Simulation summary

otherwise hydrogen-covered 4H-SiC(000-1), reaction SiCl3CH3(g) → SiCl2CH3* + Cl* (dissociative adsorption) at two neighbouring top atoms (bare C and bare C), 0.98 nm² supercell | r2SCAN+rVV10 | length of the new Si-C bond in the product 1.89 Å | length of the new Cl-C bond in the product 1.83 Å
hydrogenated amorphous silicon carbonitride (SiCN:H) with 39% H (modelled as Si36N22C28H54), reaction Si-H + CH3OH → Si-OCH3 + H2 of one molecule with one Si-H bond, at one 1.49 Å bond picked as typical, with the attacked Si bonded to 2 H and 2 C, and the leaving H to 1 Si | PBE0-D3(BJ) on r2SCAN+rVV10 geometries (remark: barely checked against measurements; the glass is a bond-switching model; probably about 0.2 eV too low, to judge by coupled cluster on molecules) | transition-state energy (relative to the free gas and the empty glass) 1.41 eV | activation barrier (from the molecule's lowest state beside the bond) 1.94 eV
β-Si3N4 (space group P63/m), O–vacancy complex (ON–VSi), charge -3, Cs symmetry, atom: the defect's O, with 2 Si as neighbours | DFT (r2SCAN) (remark: further local modes may be missing) | on-site force constant (stiffest axis, with all other atoms held) 50.4 eV/Å² | on-site force constant (middle axis, with all other atoms held) 16.0 eV/Å² | on-site force constant (softest axis, with all other atoms held) 6.98 eV/Å²
gaseous WO2(OMe)2⁺, doublet, cation of: dimethoxodioxotungsten | ωB97X-D3(BJ) | highest Hirshfeld spin population on one lone O on the central W 0.87 | Hirshfeld spin population on each methoxo ligand 0
unsupported (001) nanosheet comprising 6 cationic layers of orthorhombic Pca21-ZrO2, P along [001], 1×2 supercell, 2 each of OH⁻ on the (+) polar surface and H⁺ on the (−) polar surface, Zr-site doping with 1 Sr plus 1 O vacancy per 53 Å² supercell, Sr in cation layer 1 counted from the (+) surface | one-shot HSE06 on r2SCAN+rVV10 orbitals and geometries (remark: not checked against measurements; sensitive to the arrangement of H; the k-mesh can miss a band edge) | ionisation energy (polarization's positive face) 7.79 eV | ionisation energy (polarization's negative face) 6.30 eV | electron affinity (polarization's positive face) 2.79 eV | electron affinity (polarization's negative face) 1.30 eV | computed band gap (counting any surface states) 5.00 eV
Ag (space group Fm-3m), under (001)[100] shear, all other stress components relaxed | DFT (PBEsol) | true shear stress (at 1.4% shear strain) 0.71 GPa | true shear stress (at 3.5% shear strain) 1.73 GPa | true shear stress (at 7% shear strain) 3.13 GPa | true shear stress (at 8.8% shear strain) 3.50 GPa | true shear stress (at 10.5% shear strain) 3.67 GPa | true shear stress (at 12.2% shear strain) 3.58 GPa
zinc-blende AlSb, Mo substitutional on Al (MoAl), dopant-favourable growth limit, (Δμ_Mo, Δμ_Al) = (-0.18, -0.48) eV with respect to the elements | r2SCAN+rVV10 with HSE06 band edges (remark: not checked against measurements) | formation energy with Fermi level at valence band top (charge +1) 2.13 eV | formation energy with Fermi level at valence band top (charge 0) 2.95 eV | formation energy with Fermi level at valence band top (charge -1) 4.30 eV | formation energy with Fermi level at valence band top (charge -2) 5.57 eV | formation energy with Fermi level at valence band top (charge -3) 7.51 eV | formation energy with Fermi level in mid gap 2.95 eV
a-In–Ga–Zn–O with cation ratio In:Ga:Zn = 2:1:1, O atom (bonded to 1 In and 2 Ga at 1.83 to 2.23 Å), defect-free, melt-quenched sample 3 | r2SCAN with semicore states (remark: such values missed their lab check; a learned potential made the glass) | quadrupole coupling C_Q of ¹⁷O 5.70 MHz
the reaction SiH3I* → SiH2I* + H* on Si-terminated Mo3Si(110) | r2SCAN+rVV10//rev-vdW-DF2 (remark: not checked against measurements) | reaction energy (each species adsorbed separately) 0.40 eV
Si:HfO2 in the non-polar Pbcn phase, 6.25% Si on cation sites, in-plane cell vectors of the polar phase's (111) plane scaled by +3% biaxial strain, own orientation of lowest energy, one special quasi-random Hf30Si2O64 cell | DFT (r2SCAN) (remark: not checked against measurements) | shortest edge of the pseudocubic cell 4.963 Å | middle edge of the pseudocubic cell 5.165 Å | longest edge of the pseudocubic cell 5.586 Å
LaYbO3 in its perovskite form, monodomain Pnma crystal, T = 0 K, strain clamped at the stress-free state, pseudocubic axes with a ≤ b ≤ c | DFT (PBEsol) | static permittivity along a 29.1 | static permittivity along b 29.1 | static permittivity along c 39.6
amorphous InGaZnO4, In atom (neighbours O at 2.08, 2.10, 2.13, 2.23 and 2.27 Å; nearest metal Ga at 3.04 Å; 2.17 Å from the defect) at an O vacancy (charge +1; the missing O was bonded to 3 In and 1 Zn; nearest metals Zn at 1.8 Å, In at 2.2 Å, In at 2.4 Å, In at 2.5 Å and Zn at 3.0 Å) | DFT (r2SCAN) (remark: a learned potential made the glass; this form is never the stable one in HSE06) | net s spin on the atom (in its PAW sphere) 0.022 electrons | net p spin on the atom (in its PAW sphere) 0.029 electrons | net d spin on the atom (in its PAW sphere) 0.015 electrons
gaseous TaEtCl2, name: dichloro(ethyl)tantalum | ωB97M-V without VV10//ωB97X-D3(BJ) (remark: a ground state's spin is unsure) | dipole moment 0.87 D
gas-phase reaction SiMe3(iBu) → SiHMe3 + Me2C=CH2 | transition-state theory on r2SCAN-D4//PBE0-D3(BJ) (remark: not checked against measurements) | log10 of the high-pressure rate constant in s⁻¹ (200 °C) -22.6 | log10 of the high-pressure rate constant in s⁻¹ (300 °C) -16.4 | log10 of the high-pressure rate constant in s⁻¹ (400 °C) -12.0
Br adatom on Al-terminated Al3Ta(110) | detailed balance with unit sticking on optB88-vdW//rev-vdW-DF2 (remark: the same calculation in rev-vdW-DF2 missed its lab check on binding energies) | log10 of the desorption rate constant in s⁻¹ (200 °C) -22.3 | log10 of the desorption rate constant in s⁻¹ (300 °C) -16.0 | log10 of the desorption rate constant in s⁻¹ (400 °C) -11.6
amorphous HfO2 with 6.7 OH per nm², HCOOH adsorbed, 1.19 nm² cell | transition-state theory on ωB97M-V//r2SCAN+rVV10 (remark: not checked against measurements; one patch of a glass that a learned potential made) | Arrhenius activation energy of molecular desorption (250 °C) 1.14 eV | log10 of the rate constant of molecular desorption in s⁻¹ (150 °C) 3.7 | log10 of the rate constant of molecular desorption in s⁻¹ (250 °C) 6.3 | log10 of the rate constant of molecular desorption in s⁻¹ (350 °C) 8.1 | log10 of the rate constant of molecular desorption in s⁻¹ (450 °C) 9.3